- Ca1 Co2 La1 Si4 (space group Amm2): N12 formation enthalpy -0.76 eV/atom
- Ni2 Si2 W1 (space group I4/mmm): WC formation enthalpy -0.26 eV/atom